compound	symmetry	case	theory	remark	result
Ti5Si3	P6_3/mcm, No. 193	Ca substitutional on Ti, the lowest of the inequivalent sites	PBEsol on r2SCAN geometries	not checked against measurements	solution energy (against bulk Ca and bulk Ti) 1.99 eV
NbAl3	I4/mmm, No. 139	Os substitutional on Al, the lowest of the inequivalent sites, rich limits set by the pure elements or spontaneous vacancies, ignoring other compounds	RPBE on r2SCAN geometries	not checked against measurements	solution energy (Nb-rich, Os from bulk Os) 0.91 eV; solution energy (Al-rich, Os from bulk Os) 1.47 eV
Ni2Si	Pnma	Zn on Ni's site, the lowest of the inequivalent sites	optB86b-vdW on r2SCAN geometries	not checked against measurements	solution energy (against bulk Zn and bulk Ni) 1.26 eV
Mo2C	Pbcn, No. 60	Cl at an interstitial site, most stable site, Cl next to 6 Mo and 3 C, host C displaced off the lattice sites, Cl taken from HCl with release of H2	r2SCAN+rVV10 on rescaled r2SCAN geometries	not checked against measurements; the lowest interstitial has a host atom off its site, which may take a high barrier to reach; in the undisturbed crystal it would dissolve less, bind to vacancies more strongly and perhaps move faster	solution energy (without zero-point energy) 5.69 eV; solution energy (with zero-point energy from r2SCAN) 5.70 eV
Mo3Si	Pm-3n	interstitial Be	optB86b-vdW on r2SCAN geometries	not checked against measurements	solution energy (against bulk Be) 4.35 eV
interstitial Ba atom in porous organosilicate glass (SiCOH) with two methyls per three Si atoms	-	charge 0, mean over cells' lowest sites	r²SCAN	not checked against measurements; the glass is a bond-switching model	solution energy (against bulk Ba) -0.15 eV; solution energy (against a free Ba atom) -2.16 eV
RhAl	Pm-3m	K on Rh's site	r²SCAN	not checked against measurements; may not be converged with the cell's size	solution energy (against bulk K and bulk Rh) 7.32 eV
interstitially incorporated W in amorphous LaAlO3	-	charge +4, Fermi level at mid-gap, mean over cells' lowest sites	PBEsol on r2SCAN geometries	not checked against measurements; a learned potential made the glass	solution energy (against bulk W) 1.57 eV; solution energy (against a free W atom) -7.58 eV
Zr	P63/mmc	interstitial Li	r²SCAN	not checked against measurements	solution energy (against bulk Li) 2.37 eV
ZrSi2	Cmcm, No. 63	Sb at an interstitial site	optB86b-vdW on r2SCAN geometries	not checked against measurements; it pushes an atom of Si off its site	solution energy (against bulk Sb) 4.16 eV
an extra Nb atom in hydrogenated amorphous silicon nitride (SiN:H) with 20% H	-	charge 0, mean over cells' lowest sites	r2SCAN+rVV10 on r2SCAN geometries	not checked against measurements; the glass is a bond-switching model	solution energy (against bulk Nb) 0.96 eV; solution energy (against a free Nb atom) -5.80 eV
interstitially incorporated W in amorphous Si3N4	-	charge +3, Fermi level at mid-gap, mean over cells' lowest sites	DD-PBE0 on r2SCAN geometries	not checked against measurements; a learned potential made the glass; the guest binds to a flaw of the glass in some cells; the glass settled further in some cells	solution energy (against a free W atom) -2.92 eV